Calculated properties

Task: estimate the DD-RSH-CAM result for a platinum substitutional on cadmium (Pt$_\text{Cd}$) in Cd1 Mg3 Te4 [P$\bar{4}$3m, no. 215] (atomically ordered alloy) (remark: spin-orbit coupling matters here, and is left out; less sure for a partly filled d or f shell).
Answer: (+1/0) thermodynamic transition level above the valence band edge 0.75 eV, (+1/0) thermodynamic transition level below the conduction band edge 2.61 eV, (0/-1) thermodynamic transition level above the valence band edge 1.81 eV, (0/-1) thermodynamic transition level below the conduction band edge 1.54 eV, (-1/-2) thermodynamic transition level above the valence band edge 2.85 eV and (-1/-2) thermodynamic transition level below the conduction band edge 0.51 eV

Q: What does transition-state theory with Eckart tunneling on CCSD(T)//ωB97X-D3(BJ) give for the reaction of BBr$_{3}$ with H$_{2}$O$_{2}$ to form BBr$_{2}$OOH and HBr in the gas phase (remark: the same calculation in ωB97M-V missed its lab check on rates; its basis overbinds saddles with such heavy atoms, so the barrier is probably too low)?
A: The log₁₀ of the second-order rate constant (cm³ molecule⁻¹ s⁻¹) in the infinite-pressure limit at 100 °C is -19.8, the log₁₀ of the second-order rate constant (cm³ molecule⁻¹ s⁻¹) in the infinite-pressure limit at 200 °C is -18.6, the log₁₀ of the second-order rate constant (cm³ molecule⁻¹ s⁻¹) in the infinite-pressure limit at 300 °C is -17.8 and the log₁₀ of the second-order rate constant (cm³ molecule⁻¹ s⁻¹) in the infinite-pressure limit at 400 °C is -17.1.

Task: estimate the HSE06 on r2SCAN geometries result for a Ga atom (bonded to 6 O; 3.04 Å from the defect) at interstitial H (charge +1; as a hydroxyl; nearest metals In at 2.4 Å, In at 2.6 Å, Ga at 3.0 Å, In at 3.1 Å and In at 3.3 Å) in amorphous In-Ga-Zn-O (In:Ga:Zn = 3:2:1) (remark: such values missed their lab check; a learned potential made the glass).
Answer: quadrupole interaction constant C_Q of the ⁷¹Ga nucleus -17.7 MHz

Task: estimate the HSE06 on r2SCAN geometries result for an O atom (bonded to 1 In and 2 Ga at 1.85 to 2.14 Å) in amorphous In-Ga-Zn-O (In:Ga:Zn = 2:3:1) (defect-free, melt-quenched sample 7) (remark: such values missed their lab check; a learned potential made the glass).
Answer: ¹⁷O quadrupole coupling C_Q (eQV_zz/h) 5.71 MHz

Task: estimate the transition-state theory on HSE06-D3(BJ)//r2SCAN+rVV10 result for the reaction O-Ti(OiPr)3* + H2O → O-Ti(OH)(OiPr)2* + iPrOH (co-reactant's ligand exchange; following O-H* + Ti(OiPr)4 → O-Ti(OiPr)3* + iPrOH; the grafted Ti is bonded to two O of the surface) on hydroxylated monoclinic HfO2(-111), with 2.3 terminal OH and 2.3 bridging OH per nm² (1.31 nm² cell) (remark: r2SCAN+rVV10 missed its lab check on barriers; the barrier may be largely the molecule's release from another site).
Answer: log10 of the gas-surface reaction rate in s⁻¹ per free site at a reactant gas pressure of 1 Torr and 300 °C -2.0, log10 of the gas-surface reaction rate in s⁻¹ per free site at a reactant gas pressure of 1 Torr and 400 °C -1.4, base-10 logarithm of the rate constant (s⁻¹) at 100 °C, with the adsorbed state as the initial state -8.1, base-10 logarithm of the rate constant (s⁻¹) at 200 °C, with the adsorbed state as the initial state -3.7, base-10 logarithm of the rate constant (s⁻¹) at 300 °C, with the adsorbed state as the initial state -0.9 and base-10 logarithm of the rate constant (s⁻¹) at 400 °C, with the adsorbed state as the initial state 1.2

Q: What does RPBE on r2SCAN+rVV10 geometries give for a shorted MFM stack of RuAl(110)/o-Hf$_{0.5}$Zr$_{0.5}$O$_{2}$(001) (Pca21)/RuAl(110) (8 cation planes thick, ordered alloy, CsCl-type RuAl strained to fit the film, abrupt single-domain model, polarization counted from cubic fluorite, with 1 O removed for each outermost cation at its top interface, polarized toward the top interface) (remark: the same calculation in HSE06 missed its lab check; a band edge may be pinned at the Fermi level)?
A: The conduction-band offset from the electrode Fermi level (P away from the interface) is 1.25 eV, the Φ$_{n}$ (P pointing toward the interface) is 0.29 eV, the p-type SBH (polarization away from the interface) is 2.87 eV and the hole Schottky barrier height with polarization pointing toward the interface is 3.82 eV.

Task: estimate the DFT-HSE06 result for an O atom (bonded to 3 Zn at 1.94 to 2.08 Å and 1 In at 2.21 Å; 4.9 Å from the defect's centre; 3.3 Å into the amorphous InGaZn4O7 from the interface) at an O vacancy with added N (charge +2; spin moment 1 μB; 0.6 Å into the amorphous HfO2 from the interface) in a stack of HfO$_{2}$ on InGaZn$_{4}$O$_{7}$ (both amorphous) (remark: one small model of the interface; includes a wider rearrangement of the stack).
Answer: ground-state IAO charge of O -1.21 e

Q: What does DFT-r2SCAN give for a Ga atom (bonded to 4 O at 1.76 to 1.91 Å) in amorphous Ga$_{2}$O$_{3}$ (defect-free, melt-quenched sample 5) (remark: such values missed their lab check; a learned potential made the glass)?
A: The quadrupole interaction constant C_Q of the ⁷¹Ga nucleus is -24.6 MHz and the asymmetry η$_{Q}$ of the quadrupole coupling tensor is 0.60.

Task: estimate the G0W0@ωB97X-D3(BJ)//ωB97X-D3(BJ) result for gaseous InMe2(NiPr2) (name: (diisopropylamido)dimethylindium) (remark: not checked against measurements).
Answer: binding energy of occupied level 14 counted down from the HOMO, degenerate levels counted once 19.5 eV, binding energy of occupied level 15 counted down from the HOMO, degenerate levels counted once 21.4 eV, binding energy of occupied level 16 counted down from the HOMO, degenerate levels counted once 22.1 eV, binding energy of occupied level 17 counted down from the HOMO, degenerate levels counted once 22.4 eV, binding energy of occupied level 18 counted down from the HOMO, degenerate levels counted once 23.6 eV and binding energy of occupied level 19 counted down from the HOMO, degenerate levels counted once 23.7 eV

Task: estimate the r2SCAN-D4//ωB97X-D3(BJ) result for the gas-phase dissociation MgCp(iPr) → MgCp + iPr (remark: not checked against measurements).
Answer: bond strength (BDE, 0 K) 1.88 eV

Task: estimate the RPBE result for isolated Y_ad on θ-TaN(0001) (clean, Ta termination) (remark: the same calculation in r2SCAN+rVV10 missed its lab check on metal adatoms).
Answer: adsorption energy referenced to the isolated gas-phase atom (negative if bound) -4.768 eV

Q: What does DFT-r2SCAN give for a defect pair of a nitrogen substitutional on oxygen and a nitrogen substitutional on oxygen (N$_\text{O}$–N$_\text{O}$) in magnesium oxide [Fm$\bar{3}$m, no. 225] (lowest-energy configuration for each charge state) (remark: the supercell may bias an open shell's anisotropy; not checked against measurements)?
A: The lowest of the three principal elastic dipole components, charge -1, Fermi level pinned to the VBM (positive = lattice dilation) is 2.5 eV, the P$_{2}$ (principal elastic dipole components ordered P$_{1}$ ≤ P$_{2}$ ≤ P$_{3}$, positive = expansive), q = -1, E$_{F}$ = E$_{VBM}$ is 8.3 eV and the elastic dipole tensor, max. principal value (q = -1, E$_{F}$ at VBM, > 0 for expansion) is 10.9 eV.

Task: estimate the DFT-HSE06 result for interstitial H near the interface of GeO2 on Ge(110) (1.3 Å into the amorphous GeO2 from interface 2, bonded to 1 O at charge +1, bonded to 1 O at charge -1) (remark: one site in one model; one charge is only metastable; its rebonding leaves an atom further out short of a bond; the H stays a proton, with its electrons on the stack's own atoms; this method missed its lab check).
Answer: E(+1/0) − E$_{V}$, with E$_{V}$ of Ge 0.94 eV, E$_{CBM}$(Ge) − ε(+1/0) -0.27 eV, +1/0 trap level above the valence band edge of amorphous GeO$_{2}$ 4.32 eV and thermodynamic transition level (+1/0), energy below the conduction band minimum of amorphous GeO$_{2}$ 0.86 eV

Task: estimate the r2SCAN+rVV10 result for one Ta atom on free-standing pristine monolayer 1H-MoS$_{2}$, at 6% biaxial tension (remark: not checked against measurements; the top is a crossing of two electronic states; a trap on the path costs more to leave).
Answer: energy barrier for passing through the monolayer from the landing site 1.29 eV

Q: What does r2SCAN+rVV10 give for the reaction O-GeI3* + H → O-GeI2* + HI (ligand's removal by a hydrogen atom; following O-H* + GeI4 → O-GeI3* + HI; the grafted Ge is bonded to one O of the surface) on α-cristobalite SiO$_{2}$(101) slab with 4.9 single Si–OH groups per square nanometer of surface (cell area 1.63 nm²) (remark: not checked against measurements; no saddle was found)?
A: The activation barrier from the start of the path is 0.00 eV and the maximum rise in energy from any state to a later one on the full reaction and desorption profile is 0.36 eV.

Q: What does BEEF-vdW on rev-vdW-DF2 geometries give for an ordered monolayer of the thiol C12H10S (R-SH → RS* + ½ H2, R = biphenyl-4-yl) on clean Ir(111) (molecular coverage 4.49 nm⁻², 2 per periodic cell) (remark: not checked against measurements)?
A: The work function of the bare surface is 5.72 eV.

Task: estimate the RPBE//rev-vdW-DF2 result for the reaction SiH3CH3* → CH3* + SiH3* on Si-terminated MnP-type RhSi(011) (axes b < a < c) precovered with 4.4 CH2CHCH2 per nm² (1.58 nm² cell) (remark: the barrier may be too high, as the path starts above the reactants' lowest state; the layer rearranges into a higher form than its reference, and a lower one may exist; it binds differently on the clean surface).
Answer: E$_{TS}$(covered) − E$_{TS}$(clean), both relative to the gas phase 3.95 eV

Q: What does HSE06 on r2SCAN geometries give for an O atom (bonded to 3 Ga; 3.44 Å from the defect) at interstitial H (charge -1; as a hydroxyl; nearest metals Zn at 2.5 Å, Ga at 2.5 Å, Ga at 2.6 Å, Ga at 2.6 Å and Ga at 2.8 Å) in a-Ga-Zn-O (cation ratio Ga:Zn = 5:1) (remark: such values missed their lab check; a learned potential made the glass; metals trap two of the electrons)?
A: The ¹⁷O quadrupole coupling C_Q (eQV_zz/h) is 4.73 MHz.

Q: What does DD-r2SCAN give for a defect pair of a boron substitutional on carbon and a silicon-site vacancy (B$_\text{C}$–V$_\text{Si}$) in 4H-silicon carbide (at the h site of Si and the k site of C, spin moment 0 μB in charge state +3 and 1 μB in charge state +2) (remark: it has rearranged away from the named sites; the spin is unsure; may be a broken-symmetry spin state; one charge is never the lowest (negative U))?
A: The (+3/+2) thermodynamic transition level above the valence band edge is 0.85 eV and the (+3/+2) thermodynamic transition level below the conduction band edge is 2.65 eV.

Task: estimate the DFT-r2SCAN result for an O vacancy with added 2 H near the interface of amorphous Al2O3 on β-Ga2O3(-201) (3.3 Å into the β-Ga2O3 from interface 1) (remark: one site in one model; its depth differs with its charge; this method missed its lab check).
Answer: Ga–H bond length in charge state +2 1.596 Å, harmonic Ga–H stretching wavenumber in charge state +2 1765 1/cm, anharmonic Ga-H stretch LVM frequency, charge state +2 1714 1/cm, harmonic Ga–deuterium stretch wavenumber, q = +2 1258 1/cm and anharmonic Ga–D stretching-mode wavenumber (q = +2) 1231 1/cm

Task: estimate the PBE0-D3(BJ)/SMD//B3LYP-D4 result for the wet-etch step in which OH⁻ breaks the Ge-Ge bond of GeH-Ge at a corner of a ten-atom germanium cluster terminated by H (cluster model of the (111) Ge face), in aqueous solution (reactants plus 3 explicit H2O, etchant conc. 1 M, direct non-adduct route) (remark: this method missed its lab check; no saddle was found, so a constrained structure stands in for it).
Answer: ΔG‡ of the first step (concerted Ge–O formation and Ge–Ge cleavage) measured from the separated reactants at 25 °C 97.8 kJ/mol

Q: What does DFT-HSE06 give for Ca on Zr's site next to F on O's site in monoclinic ZrO2 [P21/c] (charge 0, spin 1/2, on the O site with 3 Zr at a mean 2.09 Å, about C1 symmetry, nucleus: Zr with 7 O at 1.99 to 2.35 Å, 2.14 Å from the atom with the most spin) (remark: this charge is never the stable one; the isotropic part lacks core polarization)?
A: The axial hyperfine parameter b of ⁹¹Zr (defined by A∥ = a + 2b) is -1.90 MHz.

Q: What does DFT-PBEsol give for the antipolar o-phase of Hf$_{0.5}$Zr$_{0.5}$O$_{2}$ with space group P 2_1/b 2_1/c 2_1/a (Pbca) (ε$_{xx}$ = ε$_{yy}$ = -2% referred to the polar phase's (011) plane, this phase's own lowest-energy orientation, one SQS realization, Hf$_{16}$Zr$_{16}$O$_{64}$) (remark: not checked against measurements)?
A: The total energy relative to the ferroelectric orthorhombic (Pca2_1) film is -16.9 meV per formula unit.

Q: What does ωB97M-V/SMD//B3LYP-D4 give for acid hydrolysis of the Sc–O bond in the Sc$_{2}$O$_{3}$ cluster model ScCl$_{2}$(H$_{2}$O)-OSc(OH)$_{2}$(H$_{2}$O) by aqueous H$_{3}$O⁺ (hydrolysis in 1 M etchant with 3 extra explicit solvent waters) (remark: this method missed its lab check; includes the metal's uptake of water; the metal may hold too few waters; forms with a further bridge, which can be much lower, were left out)?
A: The reactant-complex free energy at 25 °C, referenced to the free reactants is -145.9 kJ/mol, the activation free energy ΔG‡ for breaking the Sc-O bond at 25 °C (referenced to infinitely separated reactants) is -86.6 kJ/mol and the G(product complex) − G(separated reactants) at 25 °C is -102.8 kJ/mol.